With r²SCAN+rVV10, we obtain for a vacuum-separated HfO2 (110) slab containing 6 cation planes and constructed from the tetragonal structure (space group P42/nmc) (Miller indices based on a 3.6 × 3.6 × 5.2 Å unit cell, each surface carrying 2 extra O in peroxide form per 26 Å² cell) (remark: not checked against measurements) a tensile surface stress along the 5.04 Å in-plane lattice vector (compression negative) of 8.24 N/m, a surface stress perpendicular to the 5.04 Å cell edge (tensile positive) of 8.94 N/m and a shear surface stress along the 5.04 Å cell edge (absolute value) of 0.01 N/m.